Q³ α-cristobalite SiO₂(101) surface (4.9 SiOH nm⁻²), band of the antisymmetric Mo-Cl stretch of Cl bonded to Mo (mixed with the skeletal bend at Mo bonded to two Cl, N and two O; one mode per cell) at the reacting site after the step O-MoOCl3* + NH3 → O-MoOCl2(NH2)* + HCl (earlier: MoOCl4 binds at O-H and loses Cl as HCl), 1.6 nm² surface cell by GGA-PBEsol (remark: the product may have lower forms) -> mean length of the stretching bonds 2.386 Å
bare Pt(111), band of the Mo-O stretch of O bonded to Mo (one mode per cell) at the reacting site after the step MoO2Cl2 → MoO2Cl* + Cl*, 1.1 nm² cell by r2SCAN+rVV10 (remark: the product may have lower forms) -> mean length of the stretching bonds 1.679 Å, Cartesian force constant between the bond's two atoms (along the bond) 48.5 eV/Å²
β-Si3N4(0001) with 6.0 NH2 and 6.0 NH per nm², band of the N-H stretch of weakly hydrogen-bonded NH bonded to two Si (one mode per cell) at the reacting site after the step N-H* + SiHCl3 → N-SiHCl2* + HCl, 1.5 nm² cell by rev-vdW-DF2 (remark: the product may have lower forms) -> mean length of the stretching bonds 1.026 Å
InGaZnO₄ (amorphous, surface OH: 6.9 nm⁻²), band of the antisymmetric Si-C stretch of CH3 bonded to Si (mixed with the rock of CH3 bonded to Si; skeletal bend at Si bonded to two C and two O; one mode per cell) at the reacting site after the step O-H* + O-SiMe2(NMe2)* → (O)2SiMe2* + HNMe2 (earlier: SiMe2(NMe2)2 binds at O-H and loses NMe2 as HNMe2), 1.2 nm² surface cell by rev-vdW-DF2 (remark: one small patch, and a learned potential made the glass; the product may have lower forms) -> mean length of the stretching bonds 1.877 Å
bare p(2x2) Si(100) slab with buckled Si–Si dimers, band of the antisymmetric N-C stretch of CH3 bonded to N (one mode per cell) at the reacting site after the step SiMe3(NMe2) → SiMe3* + NMe2*, 1.2 nm² surface cell by GGA-PBEsol (remark: the product may have lower forms) -> mean length of the stretching bonds 1.445 Å
aminated monoclinic HfO₂(001) with surface densities of 3.8 bridging NH₂/nm² and 3.8 bridging OH/nm², band of the antisymmetric Hf-O stretch of OH bonded to two Hf (4 modes per cell), 1.1 nm² surface cell by rev-vdW-DF2 -> mean length of the stretching bonds 2.146 Å
AlN(101̄0) fully covered with Al–OH and N–H groups (one adsorbate per top-layer Al or N), band of the Al-O stretch of O bonded to Al and Hf (mixed with the Hf-O stretch of O bonded to Al and Hf; one mode per cell) at the reacting site after the step O-H* + Hf(NMe2)4 → O-Hf(NMe2)3* + HNMe2, 0.9 nm² surface cell by r2SCAN+rVV10 (remark: the product may have lower forms) -> mean length of the stretching bonds 1.711 Å
bare Ru(0001), band of the symmetric Ti-Cl stretch of Cl bonded to Ru and Ti (mixed with the Ti-Cl stretch of Cl bonded to two Ru and Ti; Ru-Ti stretch of Ti bonded to three Cl and Ru; one mode per cell) at the reacting site after the step TiCl4 → TiCl3* + Cl*, 1.0 nm² cell by rev-vdW-DF2 (remark: the product may have lower forms) -> mean length of the stretching bonds 2.334 Å